Computed values

According to r²SCAN+rVV10, an orthorhombic silicon diphosphide(001) slab [Pnma] (outermost layer P, subsurface 2 P) has a surface energy of 0.2 J/m².

According to r²SCAN+rVV10, a potassium calcium bromide(010) slab [Pnma] (outermost layer a half layer of KBr, subsurface Br) has a surface energy of 0.4 J/m².

At the r²SCAN level, an In2GeS4(100) slab [Pnma] (outermost layer S, subsurface Ge) shows a surface energy of 0.3 J/m².

At the r²SCAN+rVV10 level, an Y2CoC(105) slab [Immm] (outermost layer a half layer of Y, subsurface a half layer of CoC, a half layer of Y and Y) shows a surface energy of 1.3 J/m².

According to r²SCAN, a tetragonal scheelite bismuth vanadate(001) slab (outermost layer 2 O, subsurface BiV) has a surface energy of 0.5 J/m².

According to r²SCAN, a strontium diazenide(001) slab [I4/mmm] (outermost layer N, subsurface Sr) has a surface energy of 0.6 J/m².

At the r²SCAN level, a Sr2Ga2O5(010) slab [Pbca] (outermost layer Sr, subsurface a half layer of Sr and O) shows a surface energy of 1.1 J/m².

At the r²SCAN level, a MgZn2O3(100) slab [Imm2] (outermost layer MgZn2O3, subsurface MgZn2O3) shows a surface energy of 1.3 J/m².